Calculated properties

We ran PBEsol on a neutral O vacancy in Al2CO (P-4m2, no. 115) (32-atom cell, from the pure elements) and found that its formation energy is 6.10 eV.
When a (11-20)-oriented PbVAsO6 surface (P312, no. 149) (5.0 Å film) is calculated with r²SCAN, the surface energy σ is 0.26 J/m².
We ran HSE06 on a neutral O vacancy (site 4 of 14) in alpha-Y2Si2O7 (P-1, no. 2) (44-atom cell) and found that its mean outward relaxation of the nearest neighbours around the defect is -0.161 angstrom and its maximum change in position of a host atom is 0.187 angstrom.
We ran r²SCAN on a (110)-oriented SrYAgSSe2 surface (Cmcm, no. 63) (11.8 Å film) and found that its electron affinity is 3.19 eV.